{"compound": "TlI3", "space_group": "Pnma, no. 62", "method": "r²SCAN+rVV10", "volume [Å³/atom]": 39.4}
{"compound": "ZnLiGe", "space_group": "P-6m2, no. 187", "method": "PBE", "formation energy [eV/atom]": -0.25}
{"compound": "Pt12Si5", "space_group": "I4/m, no. 87", "method": "r2SCAN", "magnetic moment [μB/atom]": 0.00}
{"compound": "CuK2F4", "space_group": "I4/mmm, no. 139", "method": "r²SCAN+rVV10", "remark": "the magnetic order is undecided", "largest atomic moment [μB]": 0.77, "magnetisation [T]": 0.11, "lead of parallel spins over the best other order [meV per magnetic atom]": 0.0}
{"compound": "Ba2CoTaO6", "space_group": "I4/mmm", "method": "r²SCAN+U", "density [g/cm³]": 7.61, "energy above competing phases [meV/atom]": 27}
{"compound": "ZrCaK2Se4", "space_group": "P2/c, no. 13", "method": "r²SCAN+rVV10", "formation energy [eV/atom]": -1.79}
{"compound": "NaLiCO3", "space_group": "P-62m", "method": "HSE06", "computed least direct gap [eV]": 6.31}
{"compound": "V-phase AlSc2Si2", "method": "r2SCAN", "magnetic moment [μB/atom]": 0.00}
{"compound": "MgLuLiTe3", "space_group": "R3m, no. 160", "method": "r²SCAN+rVV10", "density [g/cm³]": 5.56, "energy above competing phases [meV/atom]": 33, "cohesive energy [eV/atom]": 3.87}
{"compound": "Fe5O8", "space_group": "C2/m, no. 12", "method": "r²SCAN+U", "computed band gap [eV]": 0.34}
{"compound": "scheelite ReNaO4", "method": "HSE06", "volume [Å³/atom]": 14.4}
{"compound": "GaMn2CuTe4", "space_group": "I-42m, no. 121", "method": "r²SCAN+rVV10", "largest atomic moment [μB]": 4.28, "magnetisation [T]": 0.00, "lead of parallel spins over the best other order [meV per magnetic atom]": -85}